Calculated properties

We ran PBEsol on r2SCAN geometries on vacancy-mediated Hf diffusion in Ni2Al3 in P-3m1 (substitutional on the Al site, paired with an Al vacancy, chemical potentials limited by the elemental phases or spontaneous vacancy formation, competing compounds neglected) (remark: the same calculation in r2SCAN missed its lab check; an upper bound; diffusion in real samples may be far faster) and found that its Ni-rich activation energy for diffusion via equilibrium vacancies is 2.53 eV and its Al-rich activation energy for diffusion via equilibrium vacancies is 3.57 eV.